Task: estimate the r²SCAN+D3(BJ) result for Sr₂CaGa₂P₄ (P1, No. 1) (remark: doubtful: it includes the strain energy of another functional's geometry).
Answer: enthalpy of mixing ΔH_mix from the C2/c end members Sr₃Ga₂P₄ and Ca₃Ga₂P₄ 1.332 meV atom⁻¹

Task: estimate the r²SCAN+D3(BJ) result for ordered Sr₀.₅Ca₂.₅Ga₂P₄ (C2, No. 5) (remark: doubtful: it includes the strain energy of another functional's geometry).
Answer: enthalpy of mixing ΔH_mix from the C2/c end members Sr₃Ga₂P₄ and Ca₃Ga₂P₄ 17.21 meV atom⁻¹